Computed values

formula  system  method  remark  result
hydroxylated monoclinic ZrO2(-111), with 4.5 bridging OH per nm², carrying the product of O-H* + RuCp2 → O-Ru(C5H5)* + CpH  reaction Ru(C5H5)* + H2 → RuH(C5H5)* + H* (with that H on an atom that held the fragment), 1.33 nm² cell, gas at 10 Pa  transition-state theory on r²SCAN+rVV10  not checked against measurements; a lower path may exist; the precursor's own reaction is doubtful; the product can fall back, so it assumes a further step that takes 1 s  base-10 logarithm of the per-site net rate in s⁻¹ at 150 °C, assuming no competing reactions -7.4; base-10 logarithm of the per-site net rate in s⁻¹ at 250 °C, assuming no competing reactions -6.6; base-10 logarithm of the per-site net rate in s⁻¹ at 350 °C, assuming no competing reactions -7.2; base-10 logarithm of the per-site net rate in s⁻¹ at 450 °C, assuming no competing reactions -7.6
amorphous Ta₂O₅ with 4.7 OH/nm²  reaction O-H* + MoO2Cl2 → O-MoOCl2(OH)* at a full inhibitor layer of trimethoxy(propyl)silane (bound by Si(nPr)(OMe)3 + H* → SiC5H13O2* + CH4O; 1.6 per nm²), 1.27 nm² cell, gas at 10 Pa  transition-state theory on r²SCAN+rVV10  not checked against measurements; one patch of a glass that a learned potential made; the product can fall back, so it assumes a further step that takes 1 s; the slab has a lower form; with estimated vibrations  base-10 logarithm of the per-site net rate in s⁻¹ at 250 °C, assuming no competing reactions -4.9; base-10 logarithm of the per-site net rate in s⁻¹ at 400 °C, assuming no competing reactions -6.9; base-10 logarithm of the per-site net rate in s⁻¹ at 550 °C, assuming no competing reactions -8.1
clean Ru(0001)  reaction Hf(OtBu)4 → C16H35HfO4* + H* (by C-H scission; Hf(OtBu)4 = tetrakis(tert-butoxo)hafnium) at a full inhibitor layer of butanethiol (bound by BuSH → C4H9S* + ½ H2; 5.7 per nm²), less one molecule per cell,, 1.57 nm² cell, gas at 10 Pa  transition-state theory on r²SCAN+rVV10  not checked against measurements; assumes that the H is carried off; with estimated vibrations  base-10 logarithm of the per-site net rate in s⁻¹ at 150 °C, assuming no competing reactions -18.0; base-10 logarithm of the per-site net rate in s⁻¹ at 250 °C, assuming no competing reactions -15.7; base-10 logarithm of the per-site net rate in s⁻¹ at 350 °C, assuming no competing reactions -14.0
amorphous SiO₂ with 4.1 OH/nm²  reaction [C4H7O2]* + MoO2Cl2 → Cl* + [C4H7O2]MoO2Cl at a full inhibitor layer of butanoic acid (bound by nPrCOOH + OH* → C4H7O2* + H2O; 3.4 per nm²), less one molecule per cell,, 1.45 nm² cell, gas at 10 Pa  transition-state theory on ωB97M-V//r²SCAN+rVV10  not checked against measurements; from a constrained structure, not a true saddle; one patch of a glass that a learned potential made; the separated products may be too high; the slab has a lower form; with estimated vibrations  base-10 logarithm of the per-site net rate in s⁻¹ at 250 °C, assuming no competing reactions -8.5; base-10 logarithm of the per-site net rate in s⁻¹ at 400 °C, assuming no competing reactions -6.8; base-10 logarithm of the per-site net rate in s⁻¹ at 550 °C, assuming no competing reactions -5.7
amorphous Si3N4 with 4.3 NH2 and 4.3 NH per nm²  reaction N-H* + Ta(NMe2)5 → N-Ta(NMe2)4* + HNMe2 (Ta(NMe2)5 = pentakis(dimethylamido)tantalum), 1.16 nm² cell, gas at 10 Pa  transition-state theory on HSE06-D3(BJ)//r²SCAN+rVV10  r2SCAN+rVV10 missed its lab check on sticking probabilities; its edge-sharing tetrahedra may be unusually reactive; one patch of a glass that a learned potential made; the slab has a lower form  base-10 logarithm of the per-site net rate in s⁻¹ at 150 °C, assuming no competing reactions 2.6; base-10 logarithm of the per-site net rate in s⁻¹ at 250 °C, assuming no competing reactions 1.4; base-10 logarithm of the per-site net rate in s⁻¹ at 350 °C, assuming no competing reactions 0.6; base-10 logarithm of the per-site net rate in s⁻¹ at 450 °C, assuming no competing reactions 0.1
bare TiN(100) slab  reaction [C2H3O2]* + Ru(EtCp)(dmpd) → dmpd* + [C2H3O2]Ru(EtCp)* (Ru(EtCp)(dmpd) = (2,4-dimethylpentadienyl)(ethylcyclopentadienyl)ruthenium) at a full inhibitor layer of acetic acid (bound by AcOH → C2H3O2* + ½ H2; 5.6 per nm²), less one molecule per cell,, 1.78 nm² cell, gas at 10 Pa  transition-state theory on optB88-vdW//r²SCAN+rVV10  not checked against measurements; from a constrained structure, not a true saddle; the final products' energy is unknown; with estimated vibrations  base-10 logarithm of the per-site net rate in s⁻¹ at 150 °C, assuming no competing reactions -39.6; base-10 logarithm of the per-site net rate in s⁻¹ at 250 °C, assuming no competing reactions -31.3; base-10 logarithm of the per-site net rate in s⁻¹ at 350 °C, assuming no competing reactions -26.5
clean Cu(111)  reaction [C2F3O2]* + HfCl4 → Cl* + [C2F3O2]HfCl3* at a full inhibitor layer of CF3COOH (bound by CF3COOH → C2O2F3* + ½ H2; 6.1 per nm²), less one molecule per cell,, 1.48 nm² cell, gas at 10 Pa  transition-state theory on optB88-vdW//r²SCAN+rVV10  not checked against measurements; from a constrained structure, not a true saddle; the product can fall back, so it assumes a further step that takes 1 s; the top may be a constrained point on the way into the layer; with estimated vibrations  base-10 logarithm of the per-site net rate in s⁻¹ at 150 °C, assuming no competing reactions 0.9; base-10 logarithm of the per-site net rate in s⁻¹ at 250 °C, assuming no competing reactions -1.6; base-10 logarithm of the per-site net rate in s⁻¹ at 350 °C, assuming no competing reactions -3.3
bare Si-Co-Si-terminated CoSi₂(111) surface  reaction MoO2Cl2 → MoO2Cl* + Cl*, 1.10 nm² cell, gas at 10 Pa  transition-state theory on r²SCAN+rVV10  this method missed its lab check on sticking probabilities; a higher saddle may lie on the way; other bonds change too; the adsorbed molecule has a nearly broken bond; the product can fall back, so it assumes a further step that takes 1 s  base-10 logarithm of the per-site net rate in s⁻¹ at 150 °C, assuming no competing reactions -0.8; base-10 logarithm of the per-site net rate in s⁻¹ at 250 °C, assuming no competing reactions -0.7; base-10 logarithm of the per-site net rate in s⁻¹ at 350 °C, assuming no competing reactions -0.6; base-10 logarithm of the per-site net rate in s⁻¹ at 450 °C, assuming no competing reactions -0.6
bare W(110)  reaction MoCl5 → MoCl4* + Cl* at a full inhibitor layer of iodoethane (bound by EtI → C2H4* + I* + ½ H2; 2.7 per nm²), less one molecule per cell,, 1.48 nm² cell, gas at 10 Pa  transition-state theory on r²SCAN+rVV10  not checked against measurements; an unconfirmed saddle; the inhibitors move aside, over an unknown barrier; the product can fall back, so it assumes a further step that takes 1 s; the reference layer relaxed to a lower form; with estimated vibrations  base-10 logarithm of the per-site net rate in s⁻¹ at 250 °C, assuming no competing reactions -0.8; base-10 logarithm of the per-site net rate in s⁻¹ at 400 °C, assuming no competing reactions -0.4; base-10 logarithm of the per-site net rate in s⁻¹ at 550 °C, assuming no competing reactions -0.1
amorphous Al₂O₃ with 7.2 OH/nm²  reaction O-[C3H9Si]* + GaCl3 → O-GaCl2* + [C3H9Si]Cl at a full inhibitor layer of (dimethylamino)trimethylsilane (bound by SiMe3(NMe2) + H* → SiC3H9* + C2H7N; 2.7 per nm²), 1.11 nm² cell, gas at 10 Pa  transition-state theory on rev-vdW-DF2//r²SCAN+rVV10  not checked against measurements; one patch of a glass that a learned potential made; the slab has a lower form; with estimated vibrations  base-10 logarithm of the per-site net rate in s⁻¹ at 150 °C, assuming no competing reactions -5.9; base-10 logarithm of the per-site net rate in s⁻¹ at 250 °C, assuming no competing reactions -5.0; base-10 logarithm of the per-site net rate in s⁻¹ at 350 °C, assuming no competing reactions -4.3
clean Mo(110)  reaction C4H9S* → C4H8 + SH* at a full inhibitor layer of butanethiol (bound by BuSH → C4H9S* + ½ H2; 5.9 per nm²), 1.54 nm² cell  transition-state theory on optB88-vdW//r²SCAN+rVV10  r2SCAN+rVV10 missed its lab check on layers' densities and losses; a higher saddle may lie on the way; the loss may only thin the layer; with estimated vibrations  base-10 logarithm of the per-site net rate in s⁻¹ at 150 °C, assuming no competing reactions -7.1; base-10 logarithm of the per-site net rate in s⁻¹ at 250 °C, assuming no competing reactions -3.2; base-10 logarithm of the per-site net rate in s⁻¹ at 350 °C, assuming no competing reactions -0.6; base-10 logarithm of the per-site net rate in s⁻¹ at 450 °C, assuming no competing reactions 1.3
amorphous HfO₂ with 6.7 OH/nm²  reaction O-H* + Ru(EtCp)2 → O-Ru(EtCp)* + EtCpH (Ru(EtCp)2 = bis(ethylcyclopentadienyl)ruthenium) at a full inhibitor layer of butylphosphonic acid (bound by BuPO3H2 + OH* → PC4H10O3* + H2O; 3.3 per nm²), less one molecule per cell,, 1.19 nm² cell, gas at 10 Pa  transition-state theory on r²SCAN+rVV10  not checked against measurements; an unconfirmed saddle; one patch of a glass that a learned potential made; with estimated vibrations  base-10 logarithm of the per-site net rate in s⁻¹ at 150 °C, assuming no competing reactions -12.7; base-10 logarithm of the per-site net rate in s⁻¹ at 250 °C, assuming no competing reactions -9.5; base-10 logarithm of the per-site net rate in s⁻¹ at 350 °C, assuming no competing reactions -8.3
clean Co(0001)  reaction MoO2Cl2 → MoO2Cl* + Cl* at a full inhibitor layer of (dimethylamino)trimethylsilane (bound by SiMe3(NMe2) → SiC5H14N* + ½ H2; 2.0 per nm²), less one molecule per cell,, 1.47 nm² cell, gas at 10 Pa  transition-state theory on r²SCAN+rVV10  not checked against measurements; an upper limit; with estimated vibrations  base-10 logarithm of the per-site net rate in s⁻¹ at 250 °C, assuming no competing reactions 4.2; base-10 logarithm of the per-site net rate in s⁻¹ at 400 °C, assuming no competing reactions 4.2; base-10 logarithm of the per-site net rate in s⁻¹ at 550 °C, assuming no competing reactions 4.1
NH₂/OH/NH-terminated amorphous Si₂N₂O (1.7, 3.4 and 3.4 groups/nm², respectively)  reaction O-H* + Ru(tmm)(CO)3 → O-Ru(CO)3(tmm·H)* (Ru(tmm)(CO)3 = tricarbonyl(trimethylenemethane)ruthenium), 1.18 nm² cell, gas at 10 Pa  transition-state theory on ωB97M-V//r²SCAN+rVV10  r2SCAN+rVV10 missed its lab check on sticking probabilities; its edge-sharing tetrahedra may be unusually reactive; one patch of a glass that a learned potential made; the product can fall back, so it assumes a further step that takes 1 s; the slab has a lower form  base-10 logarithm of the per-site net rate in s⁻¹ at 150 °C, assuming no competing reactions -7.9; base-10 logarithm of the per-site net rate in s⁻¹ at 250 °C, assuming no competing reactions -9.0; base-10 logarithm of the per-site net rate in s⁻¹ at 350 °C, assuming no competing reactions -9.8; base-10 logarithm of the per-site net rate in s⁻¹ at 450 °C, assuming no competing reactions -10.3
Cu₂O(100) with a bridging OH density of 5.6 nm⁻², as a model of the native oxide on Cu  reaction Mo(NMe2)4 → Mo(NMe2)3* + NMe2* (with further changes of bonds; Mo(NMe2)4 = tetrakis(dimethylamido)molybdenum), 1.43 nm² cell, gas at 10 Pa  transition-state theory on HSE06-D3(BJ)//r²SCAN+rVV10  r2SCAN+rVV10 missed its lab check on sticking probabilities; a lower path may exist; its electronic state is in doubt; other bonds change too; the product can fall back, so it assumes a further step that takes 1 s; with estimated vibrations  base-10 logarithm of the per-site net rate in s⁻¹ at 150 °C, assuming no competing reactions 0.2; base-10 logarithm of the per-site net rate in s⁻¹ at 250 °C, assuming no competing reactions -1.1; base-10 logarithm of the per-site net rate in s⁻¹ at 350 °C, assuming no competing reactions -3.5; base-10 logarithm of the per-site net rate in s⁻¹ at 450 °C, assuming no competing reactions -5.3
amorphous WO3 with 4.1 OH per nm² (a model of tungsten's native oxide)  reaction O-H* + HfCl4 → O-HfCl3* + HCl at a full inhibitor layer of acetic acid (bound by AcOH + OH* → C2H3O2* + H2O; 3.4 per nm²), 1.46 nm² cell, gas at 10 Pa  transition-state theory on r²SCAN+rVV10  not checked against measurements; from a constrained structure, not a true saddle; one patch of a glass that a learned potential made; with estimated vibrations  base-10 logarithm of the per-site net rate in s⁻¹ at 150 °C, assuming no competing reactions -5.6; base-10 logarithm of the per-site net rate in s⁻¹ at 250 °C, assuming no competing reactions -2.8; base-10 logarithm of the per-site net rate in s⁻¹ at 350 °C, assuming no competing reactions -2.4
Ge(100)-(2×1), with one H on each dimer atom  reaction Ge-H* + SiMe3(NMe2) → Ge-SiMe3* + HNMe2 (SiMe3(NMe2) = (dimethylamino)trimethylsilane), 1.28 nm² cell, gas at 10 Pa  transition-state theory on rev-vdW-DF2//r²SCAN+rVV10  this method missed its lab check on sticking probabilities  base-10 logarithm of the per-site net rate in s⁻¹ at 150 °C, assuming no competing reactions -8.1; base-10 logarithm of the per-site net rate in s⁻¹ at 250 °C, assuming no competing reactions -6.9; base-10 logarithm of the per-site net rate in s⁻¹ at 350 °C, assuming no competing reactions -6.0; base-10 logarithm of the per-site net rate in s⁻¹ at 450 °C, assuming no competing reactions -5.4
bare TiSi₂ (C54) (001)  reaction Hf(NMe2)4 → Hf(NMe2)3* + NMe2* (Hf(NMe2)4 = tetrakis(dimethylamido)hafnium) at a full inhibitor layer of butanal (bound by butanal → C4H7O* + H*; 3.8 per nm²), less one molecule per cell,, 1.57 nm² cell, gas at 10 Pa  transition-state theory on r²SCAN+rVV10  not checked against measurements; from a constrained structure, not a true saddle; the inhibitors move aside, over an unknown barrier; the product can fall back, so it assumes a further step that takes 1 s; the slab has a lower form; with estimated vibrations  base-10 logarithm of the per-site net rate in s⁻¹ at 150 °C, assuming no competing reactions -26.8; base-10 logarithm of the per-site net rate in s⁻¹ at 250 °C, assuming no competing reactions -25.3; base-10 logarithm of the per-site net rate in s⁻¹ at 350 °C, assuming no competing reactions -24.2
2×1-reconstructed Si(100) with both atoms of each dimer terminated by one H apiece  reaction Si-H* + GeCl4 → Si-Cl* + GeHCl3, 1.18 nm² cell, gas at 10 Pa  transition-state theory on HSE06-D3(BJ)//r²SCAN+rVV10  r2SCAN+rVV10 missed its lab check on sticking probabilities  base-10 logarithm of the per-site net rate in s⁻¹ at 150 °C, assuming no competing reactions -10.8; base-10 logarithm of the per-site net rate in s⁻¹ at 250 °C, assuming no competing reactions -8.6; base-10 logarithm of the per-site net rate in s⁻¹ at 350 °C, assuming no competing reactions -7.1; base-10 logarithm of the per-site net rate in s⁻¹ at 450 °C, assuming no competing reactions -6.0